- scheelite-type CaSeO4: an optimally tuned hybrid (PBE-based) tuned SR EXX fraction 30.3 %, spread of the Wannier function used for tuning 1.87 Å²
- Na2AgBiO4 in P2/c: r²SCAN calculated density 6.55 g/cm³, ΔE vs. competing phases 48 meV atom⁻¹, cohesive energy 3.49 eV per atom
- ZnTh2HfP2N8 in C2: GGA-PBEsol calculated density 8.60 g/cm³
- GdMg2P2 in P-3m1: r²SCAN formation energy -1.08 eV per atom